First-principles data

When orthorhombic Mg3Hg2S4Te in Imm2 is calculated with PET-OMat-S (machine-learned potential), the volume per atom is 26 Å3/atom.
We ran CAM-B3LYP on ε-Bi2O3 in Pccn and found that its calculated VBM–CBM gap is 6.1 eV. When Bi2O3 (δ) is measured, the band gap is 2.75 eV (indirect).
We ran PET-OMat-S (machine-learned potential) on Mn2SeTe in Pmmn (+3% biaxial strain in the (001) plane) (remark: not the ground state) and found that its volume per atom is 23 Å3/atom.
We ran r²SCAN on rhombohedral PbOsF6 in R-3m and found that its net magnetization is 0.2 μ_B/atom.
We ran PBEsol on DyCoAl2 in Cmcm and found that its ΔH_f is -0.5 eV per atom.
We ran PBEsol on monoclinic GeSn3O8 in P2/m (remark: doubtful) and found that its ε_s is 13.
We ran PBEsol on orthorhombic Sc2CrAuC in Cmmm (120-degree spiral spin configuration) and found that its cell length a is 6.353 Å, its unit cell dimension b is 6.325 Å, its lattice parameter c is 3.809 Å, its theoretical density is 7.614 g/cm^3 and its average nearest-neighbour interatomic distance is 2.246 Å.
We ran r²SCAN on hexagonal Sc3Hf3MnTeSe in P-6 (alternating spin-up and spin-down (10-10) planes) and found that its net magnetization is 0.0 μ_B/atom.